DFT results

AsS$_2$ (#12) was studied in HSE, where its calculated bandgap in the monolayer limit equals 1.86 eV.